bare Ge(100), with buckled dimers (p(2×2)), surface Ge atom (bonded to 3 Ge, and to C of the adsorbate; 0.4 Å below the adsorbate-free surface's top heavy atom) beside reacted GaMe3 (split into C2H6Ga (on Ge) and CH3 (on Ge)), coverage 0.78 per nm² by r2SCAN ΔSCF on r2SCAN+rVV10 geometries (remark: its lab check passed, but had no case like this; a 3p hole stands in for the 3d one; other products may be lower) -> Ge 3d5/2 binding energy (referenced to the vacuum level of the adsorbate-free surface, calibrated to one measured line) 33.76 eV, Ge 3d5/2 binding energy shift relative to the substrate peak -0.04 eV, Ge 3d5/2 core-level shift excluding final-state screening, relative to the same line of the substrate -0.19 eV, Ge 3d5/2 XPS shift due to final-state effects, measured from the substrate's own peak 0.15 eV